First-principles data

We ran PBEsol on trigonal CdZn₅S₅Se (P3m1, trigonal) and found that its bulk modulus is 72 GPa. We ran PET-MAD-S 1.6 (machine-learned potential) on orthorhombic KRbF₄ (Cmmm, orthorhombic) (remark: doubtful: the cell and its end members may not have kept one structure) and found that its energy of mixing from RbF2 and KF2 in the I4/mmm structure is 9.569 meV/atom. When rhombohedral La₂NiAg (R3m, rhombohedral) is calculated with PBEsol, the lowest optical phonon at the zone centre (negative if imaginary) is 64.14 cm⁻¹. When cubic MgO₂ (Pa-3, cubic) is calculated with PET-MAD-S 1.6 (machine-learned potential), the volume is 9.4 Å³ per atom. We ran PBEsol on trigonal MgCdS₂ (P3m1, trigonal) and found that its lowest optical phonon at the zone centre (negative if imaginary) is 60.50 cm⁻¹. We ran MACE-MPA-0 (machine-learned potential) on CaMg2Ni2 (I4/mmm) and found that its elastic constant C44 is 26.92 GPa, its Poisson's ratio (Hill average) is 0.301, its longitudinal speed of sound in a polycrystal is 5.053 km/s, its transverse speed of sound in a polycrystal is 2.696 km/s and its elastic Debye temperature is 333.7 K. When monoclinic KIn₃F₄ (Pm, monoclinic) is calculated with PBEsol+D3, the energy of formation is -2.14 eV per atom. When orthorhombic Cu₃Si (Pmmm, orthorhombic) is calculated with LDA, the density of states within about 0.2 eV of the Fermi level is 0.312 states/eV per atom, the mean Fermi velocity is 8.378 10⁵ m/s, the Drude plasma energy (mean over directions) is 7.807 eV and the resistivity times mean free path, ρλ (mean over directions) is 7.931 10⁻¹⁶ Ω m². We ran r2SCAN on IrSn (Cmcm) and found that its density of states within about 0.4 eV of the Fermi level is 0.392 states/eV per atom and its highest zone-centre vibration of the computed cell is 202.6 cm⁻¹. When MgLaCuP2 (P3m1) is calculated with PBEsol (remark: without LO-TO splitting), the top optical phonon is 377 cm⁻¹. We ran AM05 on Na2GeBr2Cl2 (Cmmm) (remark: without LO-TO splitting) and found that its top optical phonon is 205 cm⁻¹. We ran GFN1-xTB (tight binding) on HfSi3CGe3 (R3m) and found that its bulk modulus is 82 GPa. We ran r2SCAN on monoclinic Sr₂YAgS₄ (P2/m, monoclinic) and found that its density is 4.262 g/cm³, its mean distance to the nearest neighbour is 2.832 Å, its lattice constant a is 7.058 Å, its lattice constant b is 4.120 Å, its lattice constant c is 7.121 Å and its β of the conventional cell is 109.7 °. When cubic MnPd₂Pb (Fm-3m, cubic) is calculated with optPBE-vdW, the bulk modulus is 94 GPa. We ran LDA on orthorhombic Sn₃ZnO₄ (Amm2, orthorhombic) and found that its volume is 16.7 Å³ per atom. We ran PBEsol on SrCa3SiGeO8 (C2) and found that its transverse speed of sound in a polycrystal is 3.274 km/s and its elastic Debye temperature is 454.3 K. When orthorhombic Sr₄SeTe₃ (Cmmm, orthorhombic) is calculated with CAM-B3LYP, the lowest optical phonon at the zone centre (negative if imaginary) is 55.71 cm⁻¹. We ran HSE06 on tetragonal HgZnTe₂ (P-4m2, tetragonal) ((001)-plane biaxial strain: -3%) and found that its calculated smallest direct gap is 0.887 eV. When ScAgCuGa (F-43m) is calculated with RPA@r²SCAN, the energy of formation is -0.31 eV per atom. We ran LDA on orthorhombic ZnAsS (Pmn2₁, orthorhombic) and found that its energy of formation is -0.24 eV per atom. When ZrNbGe2Sb2 (P4mm) (-1% biaxial strain in the (001) plane) is calculated with r2SCAN, the volume is 19.8 Å³ per atom. We ran LDA on hexagonal FeGa₂Si (P6₃/mmc, hexagonal) (with the lattice vectors of FeAl₂Si) and found that its density of states within about 0.2 eV of the Fermi level is 0.386 states/eV per atom. We ran PET-OMAD-S (machine-learned potential) on YScAlN3 (P3m1) (-1.6% uniaxial strain along [1-100]) and found that its mean lattice thermal conductivity at 300 K is 8.630 W/(m K), its lattice thermal conductivity across the c axis at 300 K is 9.303 W/(m K), its lattice thermal conductivity along the c axis at 300 K is 7.286 W/(m K) and its mean lattice thermal conductivity at 300 K with a single isotope of each element is 8.632 W/(m K). We ran M06-HF on trigonal CaCd₂Sb₂ (P-3m1, trigonal) and found that its calculated band gap is 5.34 eV. In experiments on OsSe2 (Pa-3), the formation enthalpy is -120.1 kJ/mol (298.15 K). When pyrite-type OsSe₂ is calculated with PET-OMAD-S (machine-learned potential), the energy of formation is -0.25 eV per atom. We ran HSE06 on SnHgS2 (C2) (remark: doubtful) and found that its mean electron mass is 0.21 electron masses. We ran MN15-L on trigonal HgSiSbH (P3m1, trigonal) (remark: doubtful) and found that its hole mass (harmonic mean over directions) is 0.302 m_e. When monoclinic LiNiO₂ (P2₁/c, monoclinic) is calculated with HSE06, the largest spin moment on one atom is 0.875 μB. We ran AM05 on Ru2PtNi (Cmmm) (+0.8% biaxial strain in the (100) plane) and found that its density of states within about 0.2 eV of the Fermi level is 1.491 states/eV per atom, its mean Fermi velocity is 3.526 10⁵ m/s, its energy relative to the unstrained cell is 2.470 meV/atom and its mean in-plane stress, positive in tension is 3.805 GPa. When MgCd2ZnTe4 (Amm2) is calculated with PET-OMat-S (machine-learned potential), the volume is 34.1 Å³ per atom. When trigonal ZrPtS₃Te (P3m1, trigonal) ((0001)-plane biaxial strain: +1%) is calculated with rVV10, the energy relative to the unstrained cell is 1.942 meV/atom and the mean in-plane stress, positive in tension is 1.349 GPa. We ran PBEsol on tetragonal Sr₄PBiO (I4mm, tetragonal) and found that its shear modulus (Hill average) is 28.47 GPa, its Young's modulus (Hill average) is 70.34 GPa, its elastic constant C11 is 87.62 GPa, its elastic constant C12 is 27.84 GPa and its elastic constant C13 is 22.67 GPa.